First-principles data

Crystal & Space group & Case & Theory & Minimum direct gap from r²SCAN-based G₀W₀ [eV] & Offset of the smallest direct gap above the band gap in G0W0 starting from r2SCAN [eV] \\
\hline
Al2Se2S & Imm2 & start: r²SCAN & G₀W₀@r²SCAN & 3.89 & 0.00 \\